First-principles data

Al3GaP4 (Cm), (010) surface plane, 3.9 Å film by DFT-PBEsol => mean nearest-neighbor separation 2.295 Å, extent of the slab's atomic coordinates along the surface normal 2.356 Å, shortest interatomic distance d_min 2.283 Å
Nb2CO (P-62m) by DFT (LDA) => formation energy per atom -1.35 eV per atom
ThCd2 (P6/mmm), (11-20) surface plane, 10.0 Å film by DFT-r2SCAN (remark: doubtful) => density of states N(E) averaged over approximately EF ± 0.2 eV 0.964 states/eV per atom
BeTa3Ga (Cmmm) by DFT-PBEsol => a 9.450 Å, lattice parameter b 9.452 Å, unit cell dimension c 3.363 Å, ρ_calc 13.74 g/cc, mean nearest-neighbor separation 2.433 Å, average Be nearest-neighbor distance 2.160 Å
In2PAs (P213), (001) surface plane, 11.1 Å film by PET-OMat-S (machine-learned potential) => surface energy γ 0.38 J/m2
TiSnS4 (Imma) by DFT (LDA) => lowest ω_opt(Γ) (< 0 if imaginary) -140.6 1/cm
TlBS3 (P21/c), (010) surface, 17.6 Å film by DFT-r2SCAN => surface energy γ 0.09 J/m2
TiPtSi2 (Pmn21), (100) surface plane, 7.1 Å film by DFT (LDA) => work function φ 4.07 eV
InSe, sheet by DFT-r2SCAN => a 4.056 Å, lattice parameter b 11.14 Å, thickness between the outermost atoms 3.358 Å
Cs4SnTeS3 (R3m) by DFT-r2SCAN (remark: doubtful: it includes the strain energy of another functional's geometry) => formation energy per atom -1.12 eV per atom
Zn2SSe (P3m1), (11-20) surface, 9.9 Å film by PBEsol+D3(BJ) (remark: doubtful: it includes the strain energy of another functional's geometry) => surface energy γ 0.72 J/m2
Li2GaPTe, slab model of the (110) surface, about 10 Å thick (on the ordered crystal's own axes), with Na for the outermost Li by DFT-PBEsol (remark: doubtful) => density of states N(E) averaged over approximately EF ± 0.2 eV 0.130 states/eV per atom
zircon-type scandium arsenate, (110) surface plane, 7.2 Å film by DFT (LDA) => calculated minimum direct band gap 2.870 eV
TaNbW3 (I4mm) by DFT-PBE => density of states N(E) averaged over approximately EF ± 0.2 eV 0.509 states/eV per atom
Cd2NF (R-3m), (11-20) surface plane, 6.9 Å film by DFT-PBEsol (remark: doubtful) => density of states N(E) averaged over approximately EF ± 0.2 eV 0.192 states/eV per atom
FePtNi2 (Cmmm), Ni-site Pd (Pd_Ni), 25% Pd by DFT-PBEsol => a 5.171 Å, lattice parameter b 7.383 Å, unit cell dimension c 2.639 Å, ⟨dNN⟩ (dopant site, 12-fold coordination) 2.612 Å, volumetric strain based on volume per atom 4.873 %
zinc silicate-II, neutral Zn vacancy (V_Zn), 28-atom cell, from the pure elements by PBE+D2 (remark: doubtful: it includes the strain energy of another functional's geometry) => defect formation enthalpy ΔHf 6.51 eV
MnIrB4 (Pmm2) by PET-OMat-S (machine-learned potential) => lowest ω_opt(Γ) (< 0 if imaginary) 171.4 1/cm
tetragonal hafnium oxide by rev-vdW-DF2 => calculated energy gap 4.58 eV [expt.: HfO2 (amorphous): band gap 5.7 eV (electron energy loss spectroscopy)]
Gd2O3 (Ia-3) by DFT-PBE => maximum local spin moment 6.802 Bohr magnetons
CaPd2Ge2 (I4/mmm) by DFT (LDA) (remark: doubtful: it includes the strain energy of another functional's geometry) => formation energy per atom -0.73 eV per atom
TiO (P-62m), (10-10) surface, 7.1 Å film by DFT (LDA) => work function φ 3.80 eV [expt.: TiO (phase not stated): work function 4.7 eV (photoemission spectroscopy)]
PbSi4C5 (R3m) by PET-OMat-S (machine-learned potential) => formation energy per atom 0.25 eV per atom
Hf3ZrSe4Te4, sheet by DFT-HSE06 (remark: doubtful: it includes the strain energy of another functional's geometry) => alloy formation energy referenced to the corresponding HfSeTe and ZrSeTe sheets -0.265 meV atom⁻¹
Li2AuGa (F-43m) by DFT (LDA) => density of states N(E) averaged over approximately EF ± 0.2 eV 0.294 states/eV per atom, average Fermi velocity 10.40 10⁵ m/s
Ge3SiO8 (C2/m) by DFT-r2SCAN => a 8.695 Å, lattice parameter b 5.644 Å, unit cell dimension c 4.357 Å
YVRu2 (P4/mmm), (110) surface, 6.5 Å film by SevenNet-0 (machine-learned potential) => surface energy γ 1.29 J/m2
diamond (carbon), (111) surface plane, 22.6 Å film, hydrogen-capped by r2SCAN+rVV10 (remark: doubtful: it includes the strain energy of another functional's geometry) => E_surf with the bulk solid and H2 molecules as reference states -0.696 J/m2
TaNbO5 (P21/m), (010) surface plane, 5.8 Å film by HSE06@PBE => calculated energy gap 4.30 eV
Al3In (I4/mmm), (100) surface plane, 8.4 Å film by DFT-PBE => calculated energy gap 0.00 eV
HfTiGe2O8 (Immm) by DFT-PBE => frequency of the highest optical mode at Γ in the computed cell 787.7 1/cm, mixing energy relative to TiGeO4 and HfGeO4 in the Cmmm structure 4.732 meV atom⁻¹
GeBi2Sb2Se7 (P3m1), Bi-site Sn (Sn_Bi) (site 1 of 2), 1 in 6 by rVV10 (remark: doubtful) => total spin magnetic moment of the cell 0.329 Bohr magnetons, maximum local spin moment 0.042 Bohr magnetons